Computed values

La2Ni4CuGe3 (103) surface (space group P-4m2, #115), ISPIN = 1
functional: r2SCAN
surface energy: 1.3 J/m²

Ta2Ge (space group Pnma)
functional: r2SCAN
mean energy of a set of vacancies: 1.99 eV

Rb2AgErCl6 (space group Fm-3m)
functional: r2SCAN+rVV10
bulk modulus: 32 GPa

YNi4Pt (space group Cmmm, #65)
functional: r2SCAN
density: 10.14 g/cm³
energy above competing phases: -20 meV/atom
cohesive energy: 5.21 eV/atom
states at Fermi level: 0.70 per eV per atom

HgCd3S4 (space group P-43m), interstitial B
functional: a hydrogen-like model (on r2SCAN+rVV10's band mass)
remark: a hydrogen-like estimate
defect's donor level, below the conduction-band bottom: 0.01 eV

GaSb3O6 (space group Cmc21)
functional: HSE06 with spin-orbit coupling where it matters, at 300 K
density-of-states mass of the electrons in HSE06: 1.42 mₑ

Ta4Mo3Ir (space group Pmmm, #47)
functional: r2SCAN
energy of formation: -0.4 eV per atom

MgPt7 (space group Fm-3m, #225)
functional: r2SCAN
shear modulus: 72 GPa
Young's modulus: 196 GPa

ZrNb2C2 (space group Immm, #71)
functional: r2SCAN
shear modulus: 135 GPa
Young's modulus: 332 GPa

Ga2Ti5N3 (space group R-3m, #166), dilute solid solution of tantalum
functional: r2SCAN
heat of solution of Ta: -0.13 eV
heat of solution of Ta at saturation: 0.39 eV
change of volume by one atom of Ta: 1.0 Å³

L12 ScPt3 (110) surface (space group Pm-3m, #221)
functional: r2SCAN
surface energy: 2.1 J/m²

GaNb(PO4)2(SO4) (space group Cc), (31-1) surface
functional: r2SCAN
surface energy: 1.0 J/m²

La2Zn7Ga (space group P-4m2, #115)
functional: r2SCAN
mean energy of a set of vacancies: 1.33 eV

Zn18NbW17N36 (space group P-6m2, #187)
functional: r2SCAN
net moment: 0.0 μB per atom

ThOs4B4 (space group P4_2/n, #86)
functional: r2SCAN
energy of formation: -0.5 eV per atom

Mg2VO3 (10-12) surface (space group P-3m1, #164)
functional: the study of adsorption in HSE06+D4 (starting from r2SCAN's structures)
adsorption energy of H by HSE06+D4: -0.03 eV
adsorption energy of H2O by HSE06+D4: -0.69 eV
adsorption energy of H less that of H2O by HSE06+D4: 0.67 eV

Ag2MgGeTe4 (121) surface (space group I-4, #82)
functional: r2SCAN
surface energy: 0.4 J/m²

Pb2MgWO6 (space group Fm-3m, #225)
functional: HSE06
least vertical distance from the electrons' band to the next, near its edge, in HSE06, up to 5 eV: 0.00 eV

Cu2ZnSiSe2S2 (space group C2)
functional: r2SCAN+rVV10
energy of formation: -0.6 eV per atom

Li2Mg3 (space group R-3m, #166)
functional: r2SCAN
net moment: 0.0 μB per atom

ErCu8Al4 (space group I4/mmm, #139)
functional: r2SCAN
shear modulus: 67 GPa
Young's modulus: 172 GPa

NaNi3O5 (space group Pnma, #62)
functional: r2SCAN
shear modulus: 68 GPa
Young's modulus: 175 GPa

PaB12 (space group Fm-3m), (210) surface
functional: r2SCAN+rVV10
surface energy: 3.4 J/m²

Cu2IrO5 (100) surface (space group C2/c, #15)
functional: r2SCAN
surface energy: 0.8 J/m²